H interstitial in low-density amorphous InGaZnO₄ (5.53 g/cm³), 168-atom supercell, sample 8 by HSE06 (relaxed in HSE06) + transition-state theory with r2SCAN prefactors (remark: a learned potential made the glass; the activation energy is too high, to judge by measurements) -> Ea from an Arrhenius fit of the defect diffusivity over 100–400 °C, charge state +1 1.41 eV, log10 of the diffusion prefactor in cm²/s (charge +1, 100 to 400 °C) -0.8